## one Y atom on free-standing monolayer 1T-SnS2 with one S vacancy in the upper face
HSE06+rVV10 on r2SCAN+rVV10 geometries results
remark: not checked against measurements; a trap on the path costs more to leave; from below, a trap on the path costs more to leave
through-sheet diffusion barrier from above, starting at the landing site: 0.73 eV
bottom-to-top penetration barrier (Eb) from the as-landed adsorbed state: 1.67 eV

## one Cd atom on free-standing pristine monolayer 1T-PtSe2
rev-vdW-DF2 on r2SCAN+rVV10 geometries results
remark: not checked against measurements
penetration barrier through the sheet from the landing site: 2.10 eV